Computed values

r²SCAN+rVV10 run on ZnMnAl4Se8 in P-4 finished: d ln M/d ln V = 0.03, bulk modulus = 44.3 GPa
DFT-r2SCAN run on trigonal Mg2LaCaGe2 in P-3m1, #164 finished: EFG tensor eigenvalue Vzz for Ca = -0.82 ×10²¹ V/m², ηQ(Ca) = 0.00, abs(CQ) for Ca = 0.811 MHz, highest zero-field quadrupole resonance frequency of the Ca nuclei = 0.174 MHz, EFG tensor eigenvalue Vzz for La = -1.80 ×10²¹ V/m², ηQ(La) = 0.00
DFT-r2SCAN run on rhombohedral HgCaNa2F6 in R3, #146 finished: theoretical minimum direct band gap with spin-orbit coupling = 3.71 eV
DFT-HSE06 run on monoclinic Nb2ZrZnO8 in P2, #3 finished: theoretical minimum vertical gap between the valence and conduction bands = 4.92 eV, theoretical energy gap including spin-orbit interaction = 4.85 eV